First-principles data

Formula & Space group & Method & Result \\
\hline
Y5Ni2Bi & I4/mcm & r²SCAN & field gradient Vzz (Ni) 2.80 ×10²¹ V/m²; field gradient's asymmetry (Ni) 0.89; quadrupole coupling size (Ni) 11.0 MHz; highest NQR line (Ni) 6.16 MHz; field gradient Vzz (Bi) 1.38 ×10²¹ V/m²; field gradient's asymmetry (Bi) 0.00 \\
C7H6FNO & P21/c & r2SCAN+rVV10 shifted to the HSE06 gap & onset of direct absorption at 1 per μm 4.78 eV; computed onset above band gap 0.07 eV; onset of direct absorption at 10 per μm 4.90 eV; direct absorption at 589 nm 0.00 per μm; efficiency of an ideal solar cell 0.5 μm thick by direct absorption 0.0 % \\
YAg$_{6}$Ge$_{2}$ & P4/mmm, tetragonal & r²SCAN & width of hyperbolic range 0.00 eV; mean interband ε2 from 800 to 2500 nm 42 \\
Y$_{7}$Ru$_{2}$Se$_{2}$ & Imm2, orthorhombic & r²SCAN & volume 25.0 Å³/atom \\